First-principles data

tetragonal Ca₂Pd₃AlSi₄ (P-4m2) by r²SCAN => interband part of Im ε(ω) at a photon energy of 0.5 eV 64, interband part of Im ε(ω) at a photon energy of 0.75 eV 46, interband part of Im ε(ω) at a photon energy of 1 eV 23, interband part of Im ε(ω) at a photon energy of 1.25 eV 23, interband part of Im ε(ω) at a photon energy of 1.5 eV 17, interband part of Im ε(ω) at a photon energy of 2 eV 9.1